Calculated properties

At the r2SCAN level, an added V atom in a-W64B20N16 (optimized from starting points in the largest free-volume pockets, avg. over sites) (remark: a learned potential made the glass) shows a net atomic charge of V from Bader analysis, saddle point of the easiest hop of 1.08 e, a Bader volume of V at the saddle point of the lowest-barrier hop of 9.6 Å³, a magnetic moment of V at the saddle point of the lowest-barrier hop of 0 μ_B and a distance from V to its nearest atom at the easiest hop's saddle of 1.99 Å.
At the HSE06 level, the As-Be pair (As_N–Be_Ga) in GaN (charge-state-specific ground-state geometry) (remark: not checked against measurements) shows a min eig(Pij), elastic dipole tensor, q = -1, EF − E_VBM = 0 (positive for expansion) of 9.4 eV, a P2 (principal elastic dipole components ordered P1 ≤ P2 ≤ P3, positive = expansive), q = -1, EF = E_VBM of 11.9 eV and a highest elastic dipole principal value for the defect with charge -1, Fermi level at the top of the valence band (expansion positive) of 14.6 eV.
According to HSE06, an O vacancy in the interfacial region of orthorhombic HfO2(100) on amorphous Al2O3 (3-coordinated site (all Al) in amorphous Al2O3, 4.2 Å away from interface 1) (remark: one site in one model; shallow levels aren't counted; a lower structure may be missing) has a thermodynamically stable charge state at EF = E_VBM of orthorhombic HfO2 of 2 e and a thermodynamically stable charge state at EF = E_CBM of orthorhombic HfO2 of 0.00 e.
According to PBEsol, Pca2₁ ZrO2 with 6.25% Er on cation sites, compensated by vacancies on 1.56% of O sites (film constrained in plane to the (111) net of the polar phase, biaxially strained by -2%, own lowest-energy orientation, alloy modeled by one Zr30Er2O63 SQS) (remark: not checked against measurements) has a pseudocubic lattice parameter, shortest axis of 5.041 Å, a middle pseudocubic lattice parameter of 5.070 Å and a longest cell edge in the pseudocubic setting of 5.216 Å.
At the rev-vdW-DF2 level, the reaction MoHCp(CO)3* + O* → MoH(cyclo[CCHCHCHCH])(CO)3* + OH* on Mo(110) precovered with 11.4 O per nm² (simulation cell of 1.75 nm² in the surface plane) (remark: the layer has a lower arrangement that the search missed; the barrier may be far too high, as the path may not begin at the reactant's lowest pose; the layer rearranges into a higher form than its reference, and a lower one may exist) shows a C-H bond length in the transition state (breaking bond) of 1.39 Å, a length of the forming H-O bond in the transition state of 1.26 Å, a modulus of the imaginary harmonic frequency of the transition structure on a rigid slab of 1350 cm^-1, a transition-state net Bader charge of the adsorbate of -1.94 e and a zero-point energy correction to the forward activation energy of -0.12 eV.
At the LAK on r2SCAN geometries level, a Zn atom (bonded to 4 O; 3.03 Å from the defect) at interstitial H (charge -1; as a hydroxyl; nearest metals Ga at 2.3 Å, Zn at 2.4 Å, Zn at 2.6 Å, Zn at 2.7 Å and Zn at 3.0 Å) in amorphous Ga-Zn oxide (Ga:Zn = 1:2) (remark: such values missed their lab check; a learned potential made the glass; metals trap two of the electrons, and in HSE06 such forms are almost never as stable as charge +1; includes a lasting rearrangement of the glass) shows a zinc-67 quadrupolar coupling C_Q of -16.1 MHz.
According to RPBE//rev-vdW-DF2, the reaction (EtCp)* → cyclo[C(CHCH3)CHCHCHCH]* + H* on Ni/Si-terminated NiSi(010) (axes b < a < c) (remark: not checked against measurements) has a ΔEr (each adsorbed species calculated separately) of -0.29 eV.
According to PBE0-D3(BJ)/SMD//B3LYP-D4, the aqueous cleavage of the Si-O bond of Si(OSiH3)2(OH)-OH (a cluster model of SiO2) by F⁻ with NH4⁺ (3 further explicit waters, etchant at 1 mol/L, its parts already together, associative path) (remark: this method missed its lab check) has a ΔG‡ for Si-O cleavage with H transfer via TS3 measured from the separated reactants at 25 °C of 63.3 kJ/mol and a free energy of the product complex with respect to the isolated reactants at 25 °C of 15.5 kJ/mol.
According to r2SCAN-D4/SMD//B3LYP-D4, aqueous-phase rupture of the Hf–N linkage in HfF3-NHHf(OH)3, a molecular model of surface-oxidised hafnium nitride, by water alone (3 extra explicit H2O, pure water, hydrolysis reaction) (remark: this method missed its lab check; the metal has fewer neighbors than in many solids, so may react far more easily than its film; the metal may hold too few waters; ωB97M-V's barriers on metals are below measured ones; forms with a further bridge, which can be much lower, were left out) has a Gibbs free energy barrier at 25 °C (largest rise from the reactants or any preceding minimum) of 57.2 kJ/mol and a log10 of the Eyring rate constant per bond (s⁻¹) in pure water at 25 °C of 2.8.
At the rev-vdW-DF2 level, Fe on Pt's site in free-standing monolayer 1T-PtS2 shows a q at EF = E_VBM + Eg/2 of 0.00 e.
At the rev-vdW-DF2 level, the Si2Cl6* → SiCl2SiCl3* + Cl* elementary reaction on Si-terminated NbSi2 ((10-12) facet) with an Cl precoverage of 7.8 per nm² (simulation cell of 1.53 nm² in the surface plane) (remark: this method missed its lab check on clean surfaces' barriers; the surface itself rearranges; counts from the reactant's rearranged layer; only an estimate, as no saddle converged; it binds differently on the clean surface) shows an ETS(covered) − ETS(clean), both relative to the gas phase of 2.01 eV.
At the r2SCAN level, Ir on a lattice site in Ge (uncharged, spin magnetic moment 1 μB) shows a radial distance R of the 4 nearest Ge atoms from Ir of 2.38 Å and an Ir–Ge bond-stretching stiffness for each of the 4 Ge atoms closest to Ir of 10.3 eV/Å².
At the PBEsol level, an Y-on-Si substitution in 3C-SiC (defect charge +1, spin magnetic moment 2 μB) (remark: from a small supercell, whose images affect the defect strongly) shows a smallest eigenvalue of the on-site force-constant matrix of Y of 15.0 eV/Å², an on-site IFC of Y (intermediate axis) of 17.1 eV/Å² and a largest eigenvalue of the on-site force-constant matrix of Y of 18.7 eV/Å².
At the r2SCAN+rVV10//rev-vdW-DF2 level, Co(CO)3(NO)* → Co(CO)3* + NO* on the (110) face of CoAl, Al/Co-terminated, with 4.4 CH3 nm⁻² preadsorbed (simulation cell of 0.91 nm² in the surface plane) (remark: the same calculation in rev-vdW-DF2 missed its lab check on clean surfaces' barriers; the barrier may be too high, as the path starts above the reactants' lowest state; the saddle has no imaginary mode on a rigid slab; the energy of spin polarization is rev-vdW-DF2's; the layer rearranges into a higher form than its reference, and a lower one may exist; the slab's lower magnetic state isn't used; the clean surface's value is doubtful) shows an ETS(covered) − ETS(clean), both relative to the gas phase of 1.16 eV.
At the r2SCAN with a full core hole level, an O atom (neighbours Ga at 1.83 Å (which has 4 O), Ga at 1.88 Å (4 O), Zn at 2.02 Å (4 O)) in amorphous In-Ga-Zn-O (In:Ga:Zn = 1:3:2) (no defects, quench #5, broadening = 1 eV, energy calibrated to expt. ZnO peak) (remark: not checked against measurements; a learned potential made the glass) shows a σ_peak (O K-edge absorption, 1st of 3 peaks) of 1.16 Mb, a X-ray absorption cross-section σ at the 2nd of 3 O K-edge peaks of 0.96 Mb and a photoabsorption cross-section σ at the 3rd of 3 O K-edge peaks of 0.42 Mb.
At the HSE06-D3(BJ)//r2SCAN+rVV10 with a ωB97M-V cluster correction level, the etch step (*O)SiF3 + HF(g) + NH3(g) → *OH + NH3(g) + SiF4(g) (HF breaking the last Si-O back bond, with NH3 as the proton's relay) on low-cristobalite SiO2(101) carrying 4.9 single silanol (≡Si–OH) sites per nm² (periodic slab with a lateral area of 1.63 nm²) (remark: not checked against measurements; a proton is already shared or passed in the adsorbed state) shows a total adsorption energy of the two co-adsorbed reactants (negative for exothermic adsorption) of -1.74 eV.
According to r2SCAN, an O atom (bonded to 2 Ga and 1 Zn; to 1 In, 2 Ga and 1 Zn without the defect; 3.02 Å from the defect) at interstitial H (charge -1; as a hydroxyl; nearest metals Ga at 2.3 Å, Zn at 2.5 Å, Ga at 2.5 Å, Ga at 2.8 Å and Zn at 3.0 Å) in amorphous In-Ga-Zn-O (In:Ga:Zn = 1:1:2) (remark: not checked against measurements; a learned potential made the glass; metals trap two of the electrons, and in HSE06 such forms are almost never as stable as charge +1; includes a lasting rearrangement of the glass; without the cell's charged background, about 0.2 eV higher per unit of positive charge; with the core hole its sign may differ) has an initial-state O 1s core-level shift (CLS) from the mean O binding energy in the defect-free film of -0.27 eV and a defect-induced initial-state shift in the O 1s binding energy of the same atom of -0.47 eV.
According to HSE06 ΔSCF on r2SCAN+rVV10 geometries, a Cl atom (in Cl3Si; bonded to Si; one of 3 alike) of the adsorbed product of the step SiCl3* → SiCl2* + Cl* (earlier: Si2Cl6 dissociates at its bond to SiCl3; SiCl3 = trichlorosilyl) on bare Si(100), with buckled dimers (p(2×2)) (coverage 0.85 per nm²) (remark: its lab check passed, but had no case like this; the product may have lower forms) has a Cl 2p3/2 core ionization energy (relative to the vacuum level of the surface with no adsorbate, calibrated using one experimental peak) of 204.66 eV.
According to transition-state theory on r2SCAN+rVV10, a single Ni adatom on single-layer WS2 with its in-plane lattice constant expanded by 3% in both directions (remark: this method missed its lab check on barriers) has a hop frequency per pathway in the easiest direction at 25 °C of 0.0052 s⁻¹, a hop frequency per pathway in the easiest direction at 100 °C of 5.3 s⁻¹, a hop frequency per pathway in the easiest direction at 250 °C of 14000 s⁻¹ and a hop frequency per pathway in the easiest direction at 400 °C of 1.1e+06 s⁻¹.
At the r2SCAN molecular dynamics level, the recoil ejection of O from the surface of (10-10) surface of ruthenium, initially bare, with 2.2 oxygen atoms added per square nanometer (outermost O atom with 3 O-Ru bonds to the surface, 6.315 eV recoil along the outward surface normal, 0.92 nm² cell, 0 K, single trajectory) shows a maximum force opposing ejection of the O atom of 4.54 eV/Å, an oxygen height increase Δh at peak force of 0.80 Å, an emission angle with respect to the normal at the moment the oxygen escapes the surface of 45 °, a lateral kinetic energy of the O atom as it clears the surface of 0.32 eV, a slab kinetic energy as the O atom clears the surface of 0.09 eV and a maximum atomic displacement in the slab as the O atom clears the surface of 0.15 Å.
According to harmonic transition-state theory on RPBE//rev-vdW-DF2, the conversion of surface-bound Si2H6 to surface-bound SiH3SiH2 and one H adatom on Ir(211) with acac preadsorbed at an areal density of 1.6 nm⁻² (1.82 nm² cell, acac: acetylacetonate) (remark: the layer has a lower arrangement that the search missed; the search may have missed a lower arrangement of the layer; the saddle is mainly another motion than the bond's breaking; may be too fast, as any rise to the separated fragments isn't counted; a reactant or product has no intact minimum) has a base-10 logarithm of the reaction probability per incident gas molecule at 300 °C, if not blocked by the layer of -8.2.
According to LAK on r2SCAN geometries, an O atom (bonded to 3 In; to 4 In without the defect; 2.61 Å from the defect) at an O vacancy holding one H (charge +1; as H on metal; the missing O was bonded to 3 In; nearest metals In at 1.9 Å, In at 2.0 Å, In at 2.1 Å, In at 3.6 Å and In at 3.7 Å) in amorphous In-Zn-O with In:Zn = 5:1 (remark: such values missed their lab check; a learned potential made the glass) has a nuclear quadrupole coupling constant C_Q of ¹⁷O of 3.71 MHz.
According to LAK with a full core hole on r2SCAN geometries, an O atom (neighbours Ga at 1.82 Å (which has 4 O), Zn at 1.89 Å (4 O), Zn at 1.96 Å (4 O)) in amorphous Ga-Zn-O with Ga:Zn = 1:1 (no defects, quench #4, broadening = 1 eV, energy calibrated to expt. ZnO peak) (remark: such values missed their lab check; a learned potential made the glass) has a X-ray absorption onset E_onset at the O K edge (0.25 Mb criterion) of 532.29 eV, an O K-edge XAS centroid (528–548 eV) of 538.54 eV, a X-ray absorption peak energy Ep (O K edge, 1st of 4 peaks) of 533.9 eV, an energy position of oxygen K-edge XANES peak 2 of 4 of 537.4 eV, an O K-edge XANES peak position (peak 3 of 4) of 541.2 eV and a X-ray absorption peak energy Ep (O K edge, 4th of 4 peaks) of 544.4 eV.
At the LAK on r2SCAN geometries level, an O atom (bonded to 1 In and 3 Zn; 3.04 Å from the defect) at an O vacancy (charge 0; the missing O was bonded to 2 In and 2 Zn; nearest metals In at 1.6 Å, In at 1.9 Å, Zn at 2.3 Å, Zn at 2.7 Å and Zn at 2.9 Å) in amorphous In-Ga-Zn oxide (In:Ga:Zn = 5:1:6) (remark: such values missed their lab check; a learned potential made the glass) shows a nuclear quadrupole coupling constant C_Q of ¹⁷O of 1.57 MHz.
According to r2SCAN, Ti on Ga's site in β-Ga2O3 in C2/m (on the Ga site with 6 O neighbours at a mean 2.00 Å, net spin 0 μB at charge +1 and 1 μB at charge 0) (remark: from an extrapolated curve; such values missed their lab check) has an E_rel (q = 0, from the q = +1 geometry) of 0.77 eV and a dimensionless Huang–Rhys coupling constant S for the defect relaxing in charge state 0 from its charge +1 geometry of 14.
According to r2SCAN, Al on Zn's site next to interstitial H in zinc-blende ZnSe in F-43m (charge 0, atom: Al with 1 H at 1.62 Å and 4 Se at 2.44 to 2.79 Å, part of the defect) has a ground-state Bader charge of Al of 2.19 e.
According to RPBE//r2SCAN+rVV10, the ligand transfer O* + BF3 → O-BF2* + F*, which hands F to a top Ti atom (originally bonded to 5 O) on clean TiO2(110) (rutile) (lateral cell area of 1.15 nm²) (remark: not checked against measurements; sensitive to the slab's thickness) has a ΔE_ads before reaction (negative if bound) of 0.21 eV, a ΔE_rxn (separated reactants → product) of -0.57 eV and an energy change of reaction from isolated reactants to product, best site found of -0.50 eV.
At the PBEsol ΔSCF on r2SCAN+rVV10 geometries level, a surface Cu atom (bonded to 9 Cu, and to W of the adsorbate; 0.1 Å below the adsorbate-free surface's top heavy atom) beside the adsorbed product of the step WCl4* → WCl3* + Cl* (earlier: WCl5 dissociates at its bond to Cl) on pristine Cu(111) (coverage 1.14 × 10¹⁴ cm⁻²) (remark: its lab check passed, but had no case like this; the product may have lower forms) shows a binding energy of the Cu 2p3/2 photoemission line (zero at the Fermi level, calibrated using one measured line) of 932.94 eV and an EB(Cu 2p3/2) − EB(substrate Cu 2p3/2) of 0.13 eV.
At the harmonic transition-state theory on rev-vdW-DF2 level, the reaction RhCl(CO)2* → Rh(CO)2* + Cl* on Al/Rh-terminated RhAl(110) precovered with 15.8 Rh per nm² (1.01 nm² cell) (remark: this method missed its lab check on clean surfaces' barriers; the surface itself rearranges; may be too fast, as any rise to the separated fragments isn't counted) shows a base-10 logarithm of the forward reaction rate constant in s⁻¹ at 200 °C of 12.2, a base-10 logarithm of the forward reaction rate constant in s⁻¹ at 300 °C of 12.2 and a base-10 logarithm of the forward reaction rate constant in s⁻¹ at 400 °C of 12.2.
According to PBEsol ΔSCF on r2SCAN+rVV10 geometries, a C atom (in a molecule with no bond to the surface; bonded to O and 2 C; one of 2 alike) of intact adsorbed 2,2,6,6-tetramethyl-3,5-heptanedione (enol) on β-Si3N4(0001) with 6.0 NH2 and 6.0 NH per nm² (coverage 0.67 per nm²) (remark: not checked against measurements; less sure, as electrons probably drifted into a level that the hole pulls down) has a core-level C 1s binding-energy shift (relative to C bonded to O and 2 C in gaseous Hthd, a mean over 2 such atoms) of -0.73 eV.
At the transition-state theory on rev-vdW-DF2//r2SCAN+rVV10 level, the reaction AsH2C(CH3)3(g) + CH3* → AsHC(CH3)3* + CH4(g) (exchange with a surface group; the molecule's H atom bonds to the surface group's C atom, and the rest of the molecule stays on the surface) at a surface In atom at the trench's edge on otherwise pristine InAs(001)-(2×4)β2 (adjacent As-H group, surface supercell of 2.96 nm²) (remark: not checked against measurements) shows a log10 of the surface reaction rate constant in s⁻¹, starting from the adsorbed state, at 400 °C of 3.5, a log10 of the surface reaction rate constant in s⁻¹, starting from the adsorbed state, at 550 °C of 5.1 and a log10 of the surface reaction rate constant in s⁻¹, starting from the adsorbed state, at 700 °C of 6.2.
At the rev-vdW-DF2 on r2SCAN+rVV10 geometries level, the reaction B-O + HCl → B-Cl + H-O of one molecule with one B-O bond in BSG (Si30B8O72, B:Si = 4:15) (for one 1.36 Å bond taken as typical, with O (linking 1 B and 1 Si at 149°) displaced from the attacked B (3-fold coordinated by O)) (remark: not checked against measurements; the glass is a bond-switching model) shows an insertion energy of the intact molecule from the gas phase to a site beside the bond in the empty glass of -0.21 eV.